DFT-LDA run on rhombohedral SnSb₂Te₄ (space group R3̄m), sheet, 1 layer (remark: doubtful: it includes the strain energy of another functional's geometry) finished: formation energy = -0.08 eV per atom